solution-phase reaction C$_4$H$_6$O$_6$ + [SiO$_2$(OH)$_2$]²⁻ → H$_2$O + [Si(C$_4$H$_3$O$_6$)(OH)$_3$]²⁻ (solvent: water), ligand, in any protonation state: L-tartrate; LC-ωPBE-D3(BJ)/SMD//B3LYP-D4 with no outer waters (remark: not checked against measurements, and ωB97M-V/SMD's mean absolute error on binding constants is 8.1 log units); common logarithm of the reaction equilibrium constant at 25 °C 31.1
amorphous In-Zn mixed oxide with a molar In-to-Zn ratio of 1:3, O vacancy (charge +1; the missing O was bonded to 1 In and 3 Zn; nearest metals Zn at 1.9 Å, Zn at 2.0 Å, Zn at 2.1 Å, In at 2.2 Å and Zn at 3.1 Å); r2SCAN (remark: not checked against measurements; a learned potential made the glass; it may ionize in a larger cell; this form is never the stable one in HSE06); In, Ga and H hyperfine-induced ESR width (SD of the full spectrum about its centre) 31.1 mT; standard deviation of the complete electron paramagnetic resonance line shape from hyperfine coupling to all indium, gallium and hydrogen nuclei but the single largest contributor 4.2 mT; fractional spin participation ratio in a supercell of approximately 150 atoms 0.091
Si in place of Ru at the Σ = 9 (221) symmetric tilt grain boundary (tilt axis [1$\bar{1}$0]) in CsCl-type RuAl, substitutional at a Ru site 1.6 Å from the GB plane, one solute per 0.80 nm²; r2SCAN (remark: not checked against measurements; the solute relaxes over 1 Å off that site); segregation energy E$_{seg}$ (zero: solute substituting in bulk RuAl, negative: bound) -1.10 eV
dissociation step N$_2$H$_4$(ad) → 2 NH$_2$(ad) on Rh(111) initially covered with 1.3 × 10¹⁴ acac per cm², 1.57 nm² cell, acac: acetylacetonate; rev-vdW-DF2 (remark: this method missed its lab check on clean surfaces' barriers); activation energy from the adsorbed reactant 0.50 eV; transition-state energy relative to the separately adsorbed products 1.62 eV
clean InP(110), reaction Te (adatom) + P (top layer) → Te (top layer) + P (adatom) (an adatom's exchange into the top layer), 1.47 nm² cell; transition-state theory on HSE06-D3(BJ)//r2SCAN+rVV10 (remark: not checked against measurements; a lower path may exist); log10(k/s⁻¹) at 400 °C 0.4; log10(k/s⁻¹) at 550 °C 2.7; log10(k/s⁻¹) at 700 °C 4.3
interstitial hydrogen near the SiO$_2$/Si(001) heterointerface, 7.1 Å on the Si side of interface 1, coordinated by 2 Si at charge +1 and by 1 Si at charge -1; TASK (remark: one site in one model; a metastable level in HSE06; the same calculation in HSE06 missed its lab check); ε(+1/0) − E$_{VBM}$, Si 0.70 eV
Σ5 (210)[001] symmetric tilt grain boundary of Cu3Au-type Al$_3$Sc with substitutional Mn on Al sites, GB solute coverage = 0.89 atoms nm⁻²; PBEsol + Landauer transport (remark: the same calculation in r2SCAN missed its lab check on pure metals' clean boundaries; what a magnetic solute adds depends strongly on the functional; may not be converged); spin-up RA product 4.06 fΩ m²; spin-down channel area-specific resistance 3.56 fΩ m²
amorphous InGaZnO$_4$ with a low mass density of 4.75 g cm⁻³, O atom (bonded to 3 In and 1 Zn; 3.90 Å from the defect) at an O vacancy (charge +2; the missing O was bonded to 3 In; nearest metals In at 2.3 Å, In at 2.5 Å, In at 2.7 Å, Ga at 3.2 Å and Ga at 3.6 Å); r2SCAN (remark: such values missed their lab check; a learned potential made the glass); NQCC C_Q for ¹⁷O 2.65 MHz; EFG tensor asymmetry 0.68
the reaction Ti(cyclo[CCHCHCHCH])(Cp)* → Ti(Cp)* + cyclo[CCHCHCHCH]* on Si-terminated C49-TiSi2(021) (axes a < c < b); rev-vdW-DF2 (remark: this method puts whole depositions too far uphill); ΔE$_{rxn}$ (species adsorbed separately) 0.23 eV
clean TiN (100) facet, reaction Mo(NtBu)2(NMe2)2 → Mo(NtBu)2(NMe2)* + NMe2* (Mo(NtBu)2(NMe2)2 = bis(tert-butylimido)bis(dimethylamido)molybdenum) at a full inhibitor layer of bis(dimethylamino)dimethylsilane (bound by SiMe2(NMe2)2 → SiC4H12N* + C2H6N*; 1.1 per nm²), less one molecule per cell,, 1.78 nm² supercell, gas pressure 10 Pa; transition-state theory on optB88-vdW//r2SCAN+rVV10 (remark: not checked against measurements; an unconfirmed saddle; with estimated vibrations); lg(r$_{net}$ / s⁻¹) per site, competing pathways excluded, T = 150 °C -6.6; lg(r$_{net}$ / s⁻¹) per site, competing pathways excluded, T = 250 °C -2.8; lg(r$_{net}$ / s⁻¹) per site, competing pathways excluded, T = 350 °C -0.5
clean Si(111)-2×2 with adatoms, reaction SiH3Cl(g) → SiH3* + Cl* (dissociative adsorption; SiH3 goes to the Si rest atom and Cl to the Si adatom) at an adatom and the nearest rest atom (bare Si and bare Si), simulation cell of area 1.54 nm²; transition-state theory on r2SCAN+rVV10 (remark: this method missed its lab check on barriers); base-10 logarithm of the forward reaction rate constant (s⁻¹) from the adsorbed complex at 800 °C 10.4; base-10 logarithm of the forward reaction rate constant (s⁻¹) from the adsorbed complex at 1000 °C 10.5
La$_2$Ni$_2$I (space group P$\bar{6}$m2), r²SCAN geometry; PBEsol (remark: without dispersion, so weakly bound layers or chains may lie too far apart); Fermi velocity averaged over the Fermi surface 2.61 ×10⁵ m/s